PBEsol with the coupling to phonons run on Ra₂Pt [Fd-3m, #227] finished: Sommerfeld coefficient = 6.99 mJ/(mol K²)
PBEsol with the coupling to phonons run on LiLa₂Rh [Fm-3m, #225] finished: Sommerfeld coefficient = 18.28 mJ/(mol K²)
PBEsol with the coupling to phonons run on Sc₂OsIn [Fm-3m, #225] finished: Sommerfeld coefficient = 7.05 mJ/(mol K²)
PBEsol with the coupling to phonons run on Zr₂PdH₂ [I4/mmm, #139] finished: Sommerfeld coefficient = 10.20 mJ/(mol K²)
PBEsol with the coupling to phonons run on NaCuAs [P4/nmm, #129] finished: Sommerfeld coefficient = 3.76 mJ/(mol K²)
PBEsol with the coupling to phonons run on SrCu2GeAs [I4mm] finished: Sommerfeld coefficient = 3.65 mJ/(mol K²)
PBEsol with the coupling to phonons run on RbBa₂O [Cmme, #67] finished: Sommerfeld coefficient = 9.07 mJ/(mol K²)
PBEsol with the coupling to phonons run on Sr₆GaGe [P-6, #174] finished: Sommerfeld coefficient = 11.70 mJ/(mol K²)